Simulation summary

amorphous InGaZnO4 cooled from the melt at 270 K/ps, O atom (bonded to 3 Ga; 2.77 Å from the defect) at an O vacancy (charge +2; the missing O was bonded to 1 In and 2 Ga; nearest metals Ga at 2.1 Å, In at 2.2 Å, Ga at 2.4 Å, Zn at 3.0 Å and Ga at 3.0 Å)
functional: LAK on r²SCAN geometries
remark: such values missed their lab check; a learned potential made the glass; includes a lasting rearrangement of the glass
C_Q (e²qQ/h) of ¹⁷O: 6.28 MHz